First-principles data

1. Mn1 Rh1 Si2 Y1 in I-4m2: r²SCAN density of states at the Fermi level 0.34 per eV per atom